Simulation summary

* rhombohedral Y3ScO6 [R-3], pair: Sc Y: PET-MAD, in a cluster expansion on structures that the potential relaxed and DFT didn't (remark: or higher) onset temperature of the fully disordered phase (ML-potential cluster expansion) 4000 K